Calculations on Cs2UI2Cl4 (I4/mmm) with r2SCAN+U yield a valence-band hole effective mass within the ab plane of 12 m0 and a m_h* (∥ c) of 12 m0.